compound; space group; system; functional; share of sunlight that a flat surface absorbs [%]; transmittance of daylight through a film 10 nm thick [%]; width of the hyperbolic range of photon energy [eV]; contrast of the reflectance between polarisations at 633 nm [points]
KTe2; Pmma; wavelength: 633, thickness: 10; r2SCAN; 42; 57; 2.75; 75